Simulation summary

Q: What does HSE give for Na6W6O19(SeO3)2 in No. 5?
A: The computed band gap is 3.49 eV.

Q: What does r2SCAN+U give for PmMnO3 in No. 62?
A: The mean Bader charge (Pm) is 2.21 e, the mean Bader charge (Mn) is 1.79 e and the mean Bader charge (O) is -1.33 e.

Q: What does r2SCAN+rVV10 give for C26H19N3O6 in No. 5?
A: The elastic constant (C44) is 2.8 GPa, the elastic constant (C55) is 4.9 GPa, the elastic constant (C66) is 3.9 GPa, the elastic constant (C15) is 5.6 GPa, the elastic constant (C25) is 1.2 GPa and the elastic constant (C35) is 0.7 GPa.

Q: What does r2SCAN shifted to the HSE06 gap give for SrCaCu(PO4)2 in P-1?
A: The refractive index at long wavelengths is 1.68, the electronic permittivity is 2.81, the refractive index at 589 nm is 1.70, the birefringence at long wavelengths is 0.067, the birefringence at 589 nm is 0.077 and the Abbe number is 49.

Task: estimate the r²SCAN result for MnNiZnGa in No. 216.
Answer: mean Bader charge (Mn) 0.51 e, mean Bader charge (Ni) -0.41 e, mean Bader charge (Zn) 0.01 e and mean Bader charge (Ga) -0.12 e

Task: estimate the r²SCAN result for VPd6Zn in P4/mmm.
Answer: shear modulus 65.6 GPa, Young's modulus 175 GPa, Poisson ratio 0.34, density 10.8 g/cm³, hydrostatic bulk modulus 179 GPa and universal anisotropy index 1.3

Q: What does r²SCAN give for Ag2Cu4F9 in No. 15?
A: The computed whole band gap of the insulating spin is 1.85 eV.

Task: estimate the r²SCAN result for Hf2Ir5GaB2 in P4/mbm.
Answer: mean interband ε2 from 800 to 2500 nm 18